Crystal; Space group; System; Method; Remark; Result
polar orthorhombic (Pca21) ZrO2 with La on 3.12% of the cation sites and V on 3.12% of the cation sites; -; 0 GPa, one Zr30LaVO64 quasirandom supercell, spatially uniform +P to −P switching, tetragonal pathway; r²SCAN+rVV10; -; "mean distance moved by the anions relative to the cations 0.519 Å; average effective charge carried by an anion during switching -1.95 e"
anatase polymorph of TiO2 with 1 Ga and 1 V incorporated substitutionally at Ti sites for every 16 formula units; -; energetically preferred among sampled configurations, mechanically free, P1 structure, axes a ≤ b of the anatase parent cell; PBEsol; the same calculation in PBEsol on the r2SCAN+rVV10 structure missed its lab check; "high-frequency dielectric constant along a 6.80; ε∞ (E ∥ b) 6.66; electronic (ion-clamped) permittivity along c 6.30"
amorphous Al2SiO5; -; reaction Al-O + HCl → Al-Cl + H-O of one molecule with one Al-O bond, at one 1.81 Å bond picked as typical, with the attacked Al bonded to 4 O, and the leaving O to 1 Si and 2 Al at angles of 112° and 122° to the bond; PBE0-D3(BJ) on r²SCAN+rVV10 geometries; "the same calculation in r2SCAN+rVV10 missed its lab check on reaction energies; a learned potential made the glass; other bonds change too; the search is unsure in glasses with a metal"; reaction energy ΔE referenced to the isolated molecule and the bare glass, negative if favorable 1.22 eV
baddeleyite (O2Zr); -; Ag substitutional on Zr (AgZr), spin magnetic moments of 0 and 1 μB in charge states -1 and -2, respectively; HSE06; such values missed their lab check; emission bandwidth at 0 K for electron capture by a center of charge -1 0.54 eV
exchange reaction Ta(CH3)3Cl2(g) + Zn(C2H5)2(g) → Ta(C2H5)(CH3)3Cl(g) + Zn(C2H5)Cl(g); -; -; ωB97X-D3(BJ); -; "molar reaction entropy ΔrS at T = 298 K and p = 1 bar 14.7 J/(mol K); zero-point vibrational energy contribution to the heat of reaction -0.9 kJ mol⁻¹"
amorphous In2O3 (a-In2O3); -; In atom (bonded to 6 O at 2.14 to 2.45 Å), quenched, defect-free, sample ID 5; LAK on r²SCAN geometries; "such values missed their lab check, which had only other elements; a learned potential made the glass"; ¹¹⁵In NQCC (C_Q) 252 MHz
Al(CH3CH(CH2)CH3)3 surface species on the Al-terminated (10-11) facet of Ni2Al3; -; -; rev-vdW-DF2; "this method missed its lab check on binding energies; some starts fell apart, so it may be short-lived"; "G_ads (harmonic), 10 Pa, 200 °C -0.03 eV; G_ads (harmonic), 10 Pa, 300 °C 0.27 eV; G_ads (harmonic), 10 Pa, 400 °C 0.56 eV"
β-Si3N4(0001) with 6.0 NH2 and 6.0 NH per nm²; -; reaction Ni(CO)4 → Ni(CO)3* + CO (neutral ligand's displacement), 1.50 nm² cell; rev-vdW-DF2//r²SCAN+rVV10; not checked against measurements; "energy of adsorption before reaction, with negative values for bound states -0.33 eV; overall reaction energy, from separated reactants to separated products 0.49 eV; reaction energy for the lowest-energy site found, between separated reactants and separated products 0.30 eV; energy change from separated reactants to products still adsorbed on the surface 0.43 eV; energy needed to release the adsorbed product into the gas phase 0.06 eV"
stibnite Sb2S3; Pnma; interstitial F; DD-RSH-CAM; "a lower state may be missing; an unsure finite-size correction; the guest may have taken a host atom's site; this method missed its lab check"; "(+1/+5) thermodynamic transition level above the valence band edge 0.50 eV; (+1/+5) thermodynamic transition level below the conduction band edge 1.31 eV"
a-InGaZnO (In:Ga:Zn = 5:1:6); -; "Zn atom (bonded to 4 O; to 5 O without the defect; 3.87 Å from the defect) at an O vacancy holding one H (charge +1; as H on metal; the missing O was bonded to 2 In and 2 Zn; nearest metals Zn at 2.0 Å, In at 2.1 Å, In at 2.1 Å, Ga at 3.7 Å and Ga at 3.7 Å)"; HSE06 on r²SCAN geometries; "such values missed their lab check; a learned potential made the glass; includes a lasting rearrangement of the glass"; zinc-67 quadrupolar coupling C_Q 26.1 MHz
aqueous-phase TS2 for Si-C bond dissociation of the organosilicate low-k dielectric cluster Si(OH)3-CH3 by OH⁻; -; "1 further explicit water, etchant at 1 mol/L, associative path; at this point: Si-C breaks and 2 H transfers"; B3LYP-D4/C-PCM; -; "silicon–carbon separation along the bond to the leaving group 2.754 Å; magnitude of the imaginary frequency ν‡ 240 1/cm"
reaction Ti(N(CH3)2)2Cl2* → Ti(N(CH3)2)2Cl* + Cl* on Al-terminated γ-TiAl(110) precovered with 7.3 CH3 per nm²; -; supercell area of 1.37 nm²; harmonic transition-state theory on r²SCAN+rVV10//rev-vdW-DF2; "the same calculation in rev-vdW-DF2 missed its lab check on clean surfaces' barriers; the barrier may be far too high, as the path may not begin at the reactant's lowest pose; the surface itself rearranges; counts from the reactant's rearranged layer; any barrier to entering the layer is left out; the slab's lower magnetic state isn't used; may be too fast, as any rise to the separated fragments isn't counted"; log10 of the reactive uptake coefficient at 300 °C, excluding site blocking by the layer -6.8
loss of one H atom from adsorbed CH3OH to the Rh(211) surface, leaving CH2OH* and H*, at a CH2CHCH2 precoverage of 2.8 per nm²; -; supercell area of 1.07 nm²; rev-vdW-DF2; this method missed its lab check on clean surfaces' barriers; "barrier height from the adsorbed reactant to the transition state 0.72 eV; activation energy of the reverse reaction from the separately adsorbed products 0.76 eV; coverage-induced shift of the transition-state energy from its clean-surface value, both relative to the gas phase 0.46 eV"
indium gallium oxide (amorphous, 2 In per 1 Ga); -; "O atom (bonded to 2 In and 2 Ga; 2.70 Å from the defect) at an O vacancy holding one H (charge -1; as H on metal; the missing O was bonded to 1 In and 2 Ga; nearest metals In at 1.5 Å, Ga at 2.1 Å, Ga at 2.1 Å, In at 3.2 Å and Ga at 3.4 Å)"; HSE06 on r²SCAN geometries; "such values missed their lab check; a learned potential made the glass; the structure isn't a minimum in HSE06; it may ionize in a larger cell; metals trap two of the electrons, and in HSE06 such forms are almost never as stable as charge +1"; oxygen-17 quadrupolar coupling C_Q 1.73 MHz
aqueous conversion of [Ca(C2H5O7P2)(H2O)6]⁻ (distorted capped trigonal prismatic, singlet, ligand bound by 1 phosphoryl O, protonated at alcohol O and phosphoryl O) to [Ca(C2H5O7P2)(H2O)4]⁻ (octahedral, singlet, ligand bound by 2 phosphoryl O, protonated at alcohol O and phosphoryl O); -; "balanced by liquid water; ligand, in any protonation state: 1-hydroxyethane-1,1-diphosphonate"; LC-ωPBE-D3(BJ)/SMD//B3LYP-D4 with no outer waters; not checked against measurements; standard Gibbs energy change at 25 °C -30.7 kJ mol⁻¹
wurtzite Al0.67Sc0.33N with Zn on 4.17% of the cation sites and O on 4.17% of the anion sites; -; stress-free, one quasi-random Al30Sc16Zn2N46O2 cell, uniform polarization reversal through the layered hexagonal structure; r²SCAN+rVV10; -; "saddle-point volume per cation site 22.07 Å³; c/a (TS) 1.288; calculated bandgap (at the transition state) 2.01 eV"
anatase TiO2; I41/amd; vanadium (V, which isn't a vacancy) on Ti's site, charge -1, spin 1, about C2v symmetry, nucleus: Ti with 6 O at 1.88 to 1.99 Å, 3.75 Å from the atom with the most spin, mean of 2 alike; PBEsol on HSE06 geometries; hardly checked against measurements for such a metal; "isotropic HFCC of titanium-47 1.25 MHz; A_dip(⁴⁷Ti) (A∥ = A_iso + 2A_dip) 0.36 MHz"
a-InGaZnO (In:Ga:Zn = 1:1:4); -; "O vacancy holding one H (charge 0; as H on metal; the missing O was bonded to 1 In and 2 Zn; nearest metals Zn at 1.6 Å, In at 2.1 Å, In at 2.5 Å, Ga at 3.0 Å and Zn at 3.0 Å)"; HSE06 on r²SCAN geometries; "not checked against measurements; a learned potential made the glass; this form is never the stable one in HSE06"; "second-moment width √M2 of the full In, Ga and H ESR hyperfine envelope 748.6 mT; residual In, Ga and H hyperfine-induced ESR width without the dominant nucleus (SD of the full spectrum about its centre) 2.8 mT; unpaired-spin participation ratio relative to the cell size (about 160 atoms) 0.023"
aqueous cleavage of the Ge-Ge bond of Ge(OGeH3)3-GeH3 (a cluster model of germanium under its native oxide) by HF2⁻; -; associative pathway, 3 additional explicit waters, etchant concentration 1 mol/L; r²SCAN-D4/SMD//B3LYP-D4; "this method missed its lab check; the change with temperature is unreliable; rough, as its top isn't a saddle; ωB97M-V's barriers for Ge and SiGe are far above those from measured etch rates"; log10(k_Eyring/s⁻¹) per bond at 80 °C with 1 mol/L etchant -9.4
gas-phase dissociation NbCl5(PMe3)⁻ → NbCl4(PMe3) + Cl⁻; -; -; ωB97M-V//ωB97X-D3(BJ); not checked against measurements; energy of dissociation at 0 K 2.27 eV
F–Si(100)(2×1) with one Si–F bond per dimer atom; -; C atom (bonded to H, 2 C and O) of intact adsorbed AlMe2(OiPr), coverage 0.85 × 10¹⁴ cm⁻²; r²SCAN+rVV10; at best metastable, as a reacted form is lower; "bond distance R(C–H) 1.10 Å; bond distance R(C–C) 1.51 Å; bond distance R(C–O) 1.53 Å; perpendicular height above the outermost heavy atom of the adsorbate-free substrate 1.5 Å"
gaseous AlH(OSiH3); -; name: hydrido(siloxo)aluminium; G0W0@ωB97X-D3(BJ)//ωB97X-D3(BJ); not checked against measurements; "binding energy of occupied level 7 counted down from the HOMO, degenerate levels counted once 18.6 eV; binding energy of occupied level 8 counted down from the HOMO, degenerate levels counted once 30.1 eV"
interstitial oxygen near the interface of SiO2 on Si3N4; -; d = 1.4 Å from interface 2 into a-Si3N4, bonding: 2 Si (q = +2), 2 Si (q = -2); HSE06; "one site in one model; the glass itself may hold the carrier; includes a wider rearrangement of the stack; the defect moves or rebonds away from this site; not converged with the cell's size; its depth differs with its charge; this method missed its lab check; includes rebonding"; "vertical charge transition level above the VBM of amorphous Si3N4 (charge +2 → +1) 1.95 eV; relaxation energy after the vertical transition from charge +2 to +1 1.79 eV; ΔQ = (Σ mi ΔR_i²)^½ between charge states +2 and +1 7.4 amu^½ Å"
amorphous Al2O3 with 7.2 F per nm²; -; "C atom (bonded to H, 2 C and Mg; C-C 1.40 to 1.43 Å, C-Mg 2.42 Å) of intact adsorbed MgCp2, coverage 0.90 per nm²"; HSE06 ΔSCF on r²SCAN+rVV10 geometries; "its lab check passed, but had no case like this; one small patch, and a learned potential made the glass; the surface is metastable, as it has a lower form; partly dissociated, with a bond stretched by over 18%; a bond of the surface opens"; binding energy Eb of the carbon 1s level with respect to the vacuum level of the surface without adsorbates (calibrated to one measured line) 290.90 eV